Calculated properties

Mg3ZnO4 [Pmmm], +1.12% shear strain between [001] and [100] | DFT-PBE | ⟨d_NN⟩ 2.117 Å | distance from zinc to the closest atom in its first coordination shell 2.134 Å | longest Zn bond length in the first coordination shell 2.182 Å